amorphous Si2N2O with 1.7 NH2, 3.4 OH and 3.4 NH per nm², etch step (*NH)2(*O)SiF + HCl(g) → (*NH)(*O)SiClF + *NH2 (HCl breaking the Si-N back bond), at the Si that starts bonded to F at 1.59, O at 1.64, N at 1.69 and N at 1.71 Å, whose 1.71 Å bond breaks, 1.18 nm² cell / transition-state theory on RPBE//r2SCAN+rVV10 (remark: r2SCAN+rVV10 missed its lab check on barriers; a higher saddle may lie on the way; a proton is already shared or passed in the adsorbed state; its edge-sharing tetrahedra may be unusually reactive; one patch of a glass that a learned potential made; one site of one small amorphous model; the saddle covers only a later part of the step; the surface is metastable, as it has a lower form) / log10 of the rate constant of crossing the barrier in s⁻¹ (from the adsorbed state, 25 °C): -5.7 / log10 of the rate constant of crossing the barrier in s⁻¹ (from the adsorbed state, 250 °C): 2.1 / log10 of the rate constant of crossing the barrier in s⁻¹ (from the adsorbed state, 600 °C): 6.3
α-quartz SiO2(0001) with 9.7 geminal silanols per nm², etch step (*O)2Si(OH)2 + HF(g) + NH3(g) → (*O)SiF(OH)2 + *OH + NH3(g) (HF breaking the Si-O back bond, with NH3 as the proton's relay), 1.44 nm² cell / transition-state theory on ωB97M-V//r2SCAN+rVV10 with a CCSD(T) cluster correction (remark: r2SCAN+rVV10 missed its lab check on barriers; a lower path may exist; the products lie above the transition state) / log10 of the rate constant of crossing the barrier in s⁻¹ (from the adsorbed state, 25 °C): -14.1 / log10 of the rate constant of crossing the barrier in s⁻¹ (from the adsorbed state, 250 °C): -2.6 / log10 of the rate constant of crossing the barrier in s⁻¹ (from the adsorbed state, 600 °C): 3.5
clean Cu(111), reaction SiH3* → SiH2* + H* (further dissociation; following SiH4 → SiH3* + H*; the grafted Si is bonded to three Cu of the surface), 0.88 nm² supercell / transition-state theory on RPBE//r2SCAN+rVV10 (remark: not checked against measurements) / log10 of the rate constant of crossing the barrier in s⁻¹ (100 °C): 6.7 / log10 of the rate constant of crossing the barrier in s⁻¹ (200 °C): 7.9 / log10 of the rate constant of crossing the barrier in s⁻¹ (300 °C): 8.7 / log10 of the rate constant of crossing the barrier in s⁻¹ (400 °C): 9.3
(2×1) phase of H-covered Ge(001), reaction H* + H* → H2(g) (recombinative desorption) at facing atoms of two dimer rows (Ge-H and Ge-H), 2.56 nm² supercell / transition-state theory on HSE06-D3(BJ)//r2SCAN+rVV10 with a ωB97M-V cluster correction (remark: r2SCAN+rVV10 missed its lab check on barriers) / log10 of the rate constant of crossing the barrier in s⁻¹ (300 °C): -9.5 / log10 of the rate constant of crossing the barrier in s⁻¹ (400 °C): -6.1 / log10 of the rate constant of crossing the barrier in s⁻¹ (500 °C): -3.5